r2SCAN meta-GGA gives an O atom (bonded to 3 In and 1 Zn; 2.55 Å from the defect) at interstitial H (charge -1; as a hydroxyl; nearest metals Zn at 2.4 Å, Zn at 2.4 Å, Zn at 2.5 Å, In at 2.8 Å and In at 2.9 Å) in a-InGaZnO (In:Ga:Zn = 3:1:2) (remark: such values missed their lab check; a learned potential made the glass; metals trap two of the electrons, and in HSE06 such forms are almost never as stable as charge +1; the sign means little, as η is near 1) a ¹⁷O quadrupole coupling C_Q (eQV_zz/h) of 1.32 MHz and a η (EFG) of 0.96.

RPA@PBEsol//r2SCAN+rVV10 predicts that EtOH adsorbed on bare monoclinic HfO2(-111) (molecular adsorbate, areal density 0.76 nm⁻²) (remark: not checked against measurements) has an adsorption energy E<sub>ads</sub> (negative = exothermic) of -1.39 eV.

r2SCAN meta-GGA gives an O atom (bonded to 3 In; 2.70 Å from the defect) at interstitial H (charge -1; as H on metal; nearest metals In at 1.9 Å, In at 1.9 Å, In at 2.8 Å, In at 3.0 Å and In at 3.3 Å) in amorphous In-Ga oxide (In:Ga = 2:1) (remark: not checked against measurements; a learned potential made the glass; usually not the lowest form at this charge; includes a lasting rearrangement of the glass; without the cell's charged background, about 0.2 eV higher per unit of positive charge; with the core hole its sign may differ) an initial-state O 1s binding energy relative to the average for oxygen in the defect-free film of -0.06 eV and a change in the atom's initial-state O 1s binding energy on introducing the defect of -0.18 eV.

harmonic transition-state theory on r2SCAN+rVV10//rev-vdW-DF2 predicts that the dissociation of adsorbed CF<sub>2</sub> into adsorbed CF and F on C-precovered Ru(0001) (3.9 C atoms per nm²) (simulation cell of 1.02 nm² in the surface plane) (remark: the same calculation in rev-vdW-DF2 missed its lab check on clean surfaces' barriers; the search may have missed a lower arrangement of the layer) has a log₁₀ of the forward rate constant k<sub>f</sub> (s⁻¹) at 200 °C of 10.3, a log₁₀ of the forward rate constant k<sub>f</sub> (s⁻¹) at 300 °C of 10.7, a log₁₀ of the forward rate constant k<sub>f</sub> (s⁻¹) at 400 °C of 11.0 and a log10(k<sub>rev</sub>/s⁻¹) at 300 °C, per site at unit coverages of 4.4.

RPBE ΔSCF on r2SCAN+rVV10 geometries gives a surface Ta atom (bonded to 5 N, and to F of the adsorbate; 0.5 Å below the adsorbate-free surface's top heavy atom; one of 4 alike) beside reacted SF6 (split into F2S (on Ta) and 4 × F (on Ta)) on uncovered, distorted (100) face of TaN in its cubic phase (surface concentration Γ = 0.65 nm⁻²) (remark: its lab check passed, but had no case like this; the thin slab distorts; the surface is metastable, as it has a lower form; the slab is probably too thin, so it may be 0.4 eV off; other products may be lower) a tantalum 4f7/2 core-electron binding energy shift (ΔCEBE) from the same level in the substrate of 0.23 eV.

a collision-limit estimate on CCSD(T)//PBE0-D3(BJ) predicts that the gas-phase reaction [Ba(OEt)2]2 → 2 Ba(OEt)2 (remark: not checked against measurements) has a maximum possible log10 k∞ at 200 °C, k∞ in s⁻¹ of -3.3, a maximum possible log10 k∞ at 300 °C, k∞ in s⁻¹ of 0.9 and a maximum possible log10 k∞ at 400 °C, k∞ in s⁻¹ of 3.8.

rev-vdW-DF2 on r2SCAN+rVV10 geometries predicts that one Cd atom on free-standing monolayer h-BN with a divacancy (remark: not checked against measurements; leaving the opening costs more) has a penetration barrier through the sheet from the landing site of 0.04 eV.

r2SCAN meta-GGA gives C trapped at a vacancy of Al in RhAl (Pm-3m) (C next to 1 Al and 4 Rh) a shortest C-Al interatomic distance of 1.97 Å, a shortest C-Rh interatomic distance of 2.05 Å and a distance from C to the nearest ideal Al lattice site (vacant) of 1.25 Å.

ωB97M-V//ωB97X-D3(BJ) predicts that the AsCl(SH) + Cl⁺ + 2e⁻ channel in the electron ionization of gas-phase AsCl<sub>2</sub>(SH) (remark: not checked against measurements) has a thermochemical reaction threshold ΔE(0 K) of 16.12 eV.

PBE0-D3(BJ)/SMD//B3LYP-D4 with no outer waters predicts that the substitution step from [Ti(OH)<sub>4</sub>(H<sub>2</sub>O)<sub>2</sub>] + C<sub>7</sub>H<sub>6</sub>O<sub>2</sub> to [Ti(C<sub>7</sub>H<sub>5</sub>O<sub>2</sub>)(OH)<sub>3</sub>(H<sub>2</sub>O)<sub>2</sub>] + H<sub>2</sub>O in water (ligand, in any protonation state: benzoate) (remark: not checked against measurements, and ωB97M-V/SMD's mean absolute error on binding constants is 8.1 log units) has a log10(K<sub>eq</sub>) at T = 25 °C of 5.8.

LAK on r2SCAN geometries gives an O atom (bonded to 3 In and 1 Zn; 2.73 Å from the defect) at an O vacancy holding one H (charge -1; as H on metal; the missing O was bonded to 2 In and 1 Zn; nearest metals Zn at 1.8 Å, In at 2.1 Å, In at 2.3 Å, In at 3.3 Å and In at 3.4 Å) in amorphous In-Ga-Zn oxide (In:Ga:Zn = 2:1:3) (remark: such values missed their lab check; a learned potential made the glass; metals trap two of the electrons, and in HSE06 such forms are almost never as stable as charge +1; includes a lasting rearrangement of the glass) a ¹⁷O quadrupole coupling C_Q (eQV_zz/h) of 1.70 MHz.

PBE0-D3(BJ) on r2SCAN+rVV10 geometries predicts that the reaction Ge-O + H2 → Ge-H + H-O of one molecule with one Ge-O bond in amorphous GeO2 (lowest found in a search over such bonds) (remark: the same calculation in r2SCAN+rVV10 missed its lab check on reaction energies; a learned potential made the glass; reducing the cations instead may be far more favourable) has a reaction energy relative to the gas-phase molecule and the pristine glass (negative = exothermic) of -0.80 eV.